Calculated properties

Crystal & Space group & System & Theory & Remark & Result & experiment \\
\hline
MnGaB & Cmmm & (110) surface, 11.1 Å film & r2SCAN & - & work function Φ 4.47 eV & - \\
In2Ga3BAs6 & Pm & - & LDA & doubtful: the cell and its end members may not have kept one structure & ΔH_mix relative to In5BAs6 (Pm) and Ga5BAs6 (Pm) 15.25 meV atom⁻¹ & - \\
Ta3TiC3Si(010) surface & Cm & film thickness 7.6 Å & WC & - & work function Φ 3.53 eV & - \\
Mg3Y3Pt2Cu & P31m & neutral Pt vacancy, 27-atom cell, from the pure elements & r2SCAN & - & E_form 3.14 eV & - \\
Zr4CN & I41md & - & PBEsol & without LO-TO splitting & maximum zone-center phonon frequency (no LO-TO splitting) 605 1/cm & - \\
intermetallic Sc4CoPd2Zn & R-3m & neutral V_Pd defect, 32 atoms per supercell & r2SCAN+rVV10 & - & D(E) averaged from about 0.4 eV below to about 0.4 eV above EF 0.603 states/eV per atom & - \\
intermetallic TaCo(010) surface & Cmcm & film thickness 12.4 Å & r2SCAN & - & D(E) averaged from about 0.2 eV below to about 0.2 eV above EF 1.018 states/eV per atom & - \\
Mo2IrNiGe2 & P-4m2 & (001) surface, 6.3 Å film & PBEsol & - & γ_surf 1.66 J/m² & - \\
tin(II) oxide (SnO) & Pca21 & sheet, 1L nanosheet & HISS & - & conduction-band effective mass 0.65 m_e & - \\
In3AlPAs3 & Pm & neutral Al interstitial, 32-atom cell & HSE06 & - & calculated largest eigenvalue gap in the neighborhood of the Fermi level 0.734 eV; calculated energy gap between occupied and unoccupied states 0.000 eV & - \\
La2TaIr3Si4 (lanthanum tantalum iridium silicide) & P-4m2 & Nb_Ta defect, on 1 of 4 sublattice sites & MS1 & - & D(E) averaged from about 0.4 eV below to about 0.4 eV above EF 0.572 states/eV per atom & - \\
BaSrAl4O8 (barium strontium aluminum oxide) & Imm2 & neutral V_O defect (site 1 of 3), 28-atom supercell, referenced to the pure elements & PBEsol & - & E_form 6.10 eV & - \\
ZrGe2O6(10-11) surface & P-31m & film thickness 12.4 Å & MS0 & doubtful: it includes the strain energy of another functional's geometry & γ_surf 1.09 J/m² & - \\
ZrMnFeP2 (zirconium manganese iron phosphide) & I-4m2 & - & PBEsol+DMFT & - & largest long-lived d-shell local moment in the paramagnetic state 0.208 μ_B; instantaneous d-shell moment (maximum over sites) 1.806 μ_B & - \\
Hf3ZrCN2(11-20) surface & R3m & film thickness 6.4 Å & r2SCAN & - & nearest-neighbor distance averaged over all atoms 2.112 Å; extent of the slab's atomic coordinates along the surface normal 4.943 Å; shortest interatomic distance d_min 2.022 Å & - \\
CaOCl & C2/m & sheet, 3-layer slab & LDA & - & ionization energy 7.48 eV & - \\
HfH2Se2 & C2/m & - & PBEsol & doubtful: it relaxed to a cell whose proportions differ from the given one's by over 8%; without LO-TO splitting & maximum zone-center phonon frequency (no LO-TO splitting) 4186 1/cm & - \\
L12 Pt3Ag & Pm-3m, no. 221 & substitutional Be on the Ag site, 1-in-8 replacement & PBEsol & - & D(E) averaged from about 0.4 eV below to about 0.4 eV above EF 0.825 states/eV per atom & - \\
2H-niobium(IV) sulfide & - & Bi_S defect, on 1 of 16 sublattice sites & BEEF-vdW & doubtful: the cells may differ in a second way, such as a distortion that only some of them made, so their differences needn't come from the stated change & D(E) averaged from about 0.4 eV below to about 0.4 eV above EF 0.691 states/eV per atom & - \\
intermetallic IrRhAl2(110) surface & Fm-3m & film thickness 8.4 Å & r2SCAN+SOC & - & D(E) averaged from about 0.2 eV below to about 0.2 eV above EF 0.448 states/eV per atom & - \\
BaSrRu2Te2O12 & C2 & - & SevenNet-l3i5 (machine-learned potential) & - & atomic volume 15.3 Å³/atom & - \\
intermetallic Mg4Pd2Ag3(10-10) surface & P-3m1 & film thickness 11.7 Å & r2SCAN & - & calculated energy gap 0.00 eV & - \\
CsVS3 & P-1 & - & r2SCAN & - & D(E) averaged from about 0.4 eV below to about 0.4 eV above EF 0.156 states/eV per atom; spin polarization ratio near the Fermi energy 77.14 %; highest spin moment of any atom 0.965 μ_B & - \\
intermetallic Sc4Ag2ZnAl & R-3m & neutral Ag_Zn defect, 32-atom supercell, referenced to the pure elements & PBEsol & - & E_form 0.05 eV & - \\
Hg2Zn2Se3Te & P-4m2 & - & HISS & - & calculated energy gap between occupied and unoccupied states 0.867 eV & - \\
cesium hexafluoroiodate(V) (CsIF6) & R-3 & - & PBEsol & - & conduction-band effective mass 2.51 m_e & - \\
intermetallic Fe3CoPd2Ni6 & Pm & neutral Ni_Pd defect (next to 2 Co, 4 Fe, 4 Ni and 2 Pd), 24 atoms per supercell & PBEsol & - & D(E) averaged from about 0.4 eV below to about 0.4 eV above EF 0.825 states/eV per atom; spin polarization ratio near the Fermi energy -56.54 %; total magnetic moment per cell 29.8 μ_B; highest spin moment of any atom 2.965 μ_B & - \\
V5Re6Si (vanadium rhenium silicide) & Cmmm & - & PBEsol & - & D(E) averaged from about 0.4 eV below to about 0.4 eV above EF 0.492 states/eV per atom & - \\
intermetallic Hf3Co2Au3 & P-62m & - & r2SCAN+rVV10 & - & D(E) averaged from about 0.4 eV below to about 0.4 eV above EF 0.597 states/eV per atom & - \\
GaAl4B3N8 & Cm & neutral Al vacancy (site 1 of 4), 32-atom cell & HSE06 & doubtful: the cell, or its vacuum, may be too small for this result & mean outward displacement of first-shell atoms from the defect site 0.357 Å; maximum atomic displacement in the host lattice 0.705 Å & - \\
Pb5HgTe6 (lead mercury telluride) & C2/m & (010) facet, film thickness 13.5 Å & HSE06 & - & conduction band minimum below the vacuum level 3.55 eV & - \\
AlB2-type yttrium diboride & P6/mmm & - & r2SCAN-L & - & calculated energy gap 0.00 eV & band gap 0 eV (metallic, no gap) \\